| compound | system | method | integrated spin density summed over all C sites [electrons] | integrated spin density summed over all Si sites [electrons] |
|---|---|---|---|---|
| 4H-silicon carbide | V_C–V_C, polytype: 4H, defect charge: +1, total spin: 1/2, sites: hexagonal C and quasi-cubic C, approx. defect point group: Cs | r2SCAN on HSE06 geometries | 0.34 | 0.66 |